DFT results

compound & system & theory & QTAIM atomic charge of Hf in the ground state [e] \\
\hline
baddeleyite-type hafnium oxide & Ta interstitial (Taᵢ), charge -1, atom: Hf with 7 O at 2.14 to 2.25 Å and 1 Ta at 2.64 Å, 2.6 Å from the defect & r2SCAN & 2.24 \\